Simulation summary

According to HSE06+D3(BJ), monoclinic ordered Cd0.625Zn0.375S0.5Se0.5 in Cm, No. 8 has a calculated band gap of 1.80 eV.
According to HSE06@PBE, Ga3AlP4 in Cm has a calculated band gap of 2.27 eV.
According to GW (G0W0@PBE), vacancy-ordered double perovskite Cs2SnBr6 in Fm-3m, No. 225 has a calculated band gap of 3.22 eV.
According to HSE06@PBE, orthorhombic Bi2WO6 in Aea2, No. 41 (-1.6% uniaxial strain along [001]) has a calculated band gap of 3.23 eV.
According to PBEsol, monoclinic Hf2TiVO8 in Pm, No. 6 has a calculated band gap of 0.16 eV.
At the r2SCAN level, a sheet of CoCl2 shows a calculated band gap of 1.55 eV.
According to WC, rhombohedral TiBiAl2O6 in R3, No. 146 has a calculated band gap of 0.00 eV.
At the LDA level, 2H-CuInO2 in P63/mmc, No. 194 (-1.6% biaxial strain in the (11-20) plane) shows a calculated band gap of 0.35 eV.
According to vdW-DF-cx, C15 ZrMo2 in Fd-3m (+0.8% biaxial strain in the (001) plane) has a calculated band gap of 0.00 eV. Experiment gives unstrained ZrMo2 (Laves, Fd-3m) a band gap of 0 eV (a metal, no gap).
According to PBEsol, Li2MgGa in P63/mmc has a calculated band gap of 0.00 eV.
At the PBEsol level, orthorhombic SrPbSn2O6 in Pmn21, No. 31 shows a calculated band gap of 1.19 eV.
According to PBEsol, In2BAlN4 in I-4 (-2% biaxial strain in the (001) plane) has a calculated band gap of 1.56 eV.
According to HSE06@PBE, Zr2GeSiO8 in I-4 (-3% biaxial strain in the (001) plane) has a calculated band gap of 6.48 eV.
At the HSE06@PBE level, trigonal B3NP2 in P3m1, No. 156 (+1.5% uniaxial strain along [11-20]) shows a calculated band gap of 1.27 eV.
According to r2SCAN, tetragonal TaSbO5 in I4mm, No. 107 has a calculated band gap of 2.37 eV.
At the PBEsol level, HfZrSiTa in Pm shows a calculated band gap of 0.00 eV.
According to PBEsol, tetragonal Gd2MnFeSi2 in P-4m2, No. 115 has a calculated band gap of 0.00 eV.
At the LDA level, rhombohedral ordered CdS0.4Se0.2Te0.4 in R3m, No. 160 (-2.25% uniaxial strain along [0001], other dimensions held) shows a calculated band gap of 0.00 eV.
At the HSE06@PBE level, trigonal ordered Mg0.5Zn0.5Te in P3m1, No. 156 (+2.4% biaxial strain in the (0001) plane, other dimensions held) shows a calculated band gap of 2.06 eV.
According to vdW-DF-C09, SiSn in Pmma (-1.2% biaxial strain in the (100) plane) has a calculated band gap of 0.00 eV.
At the HSE03 level, trigonal GaAl2As2Sb in P3m1, No. 156 shows a calculated band gap of 0.69 eV.
At the PBE level, monoclinic ordered Hf0.5Zr0.5O2 in Pc, No. 7 shows a calculated band gap of 3.84 eV.
According to HSE06@PBE, monoclinic SnBr4 in P21/c, No. 14 (+1.5% shear strain between [010] and [001]) has a calculated band gap of 3.69 eV.
According to PBEsol, TaNbO5 in P2/m (-1.5% biaxial strain in the (100) plane, other dimensions held) has a calculated band gap of 2.74 eV.
At the HSE06@PBE level, HfZr3O8 in P-42m shows a calculated band gap of 6.18 eV.
According to HSE06, rhombohedral ordered InSe0.75S0.25 in R3m, No. 160 (-1.6% biaxial strain in the (0001) plane) has a calculated band gap of 1.08 eV.
According to MS2, trigonal TaNbCN in P3m1, No. 156 has a calculated band gap of 0.00 eV.
At the LDA level, hexagonal ZnC6 in P6/mmm, No. 191 (on the lattice of AgC6) (remark: doubtful: it relaxed to a cell whose proportions differ from the given one's by over 8%) shows a calculated band gap of 0.00 eV.
According to r2SCAN, Si2N2O in Cmc21 (+2% uniaxial strain along [001]) has a calculated band gap of 5.46 eV.
According to GLLB-SC, a nanosheet of In3Al2GaSe6 has a calculated band gap of 3.07 eV.
At the GW (G0W0@PBE) level, trigonal In2GaAl3N6 in P3m1, No. 156 (at 10 GPa) shows a calculated band gap of 2.17 eV.
According to PBEsol, vacancy-ordered double perovskite K2TiCl6 in Fm-3m, No. 225 (+0.8% uniaxial strain along [110]) has a calculated band gap of 2.03 eV.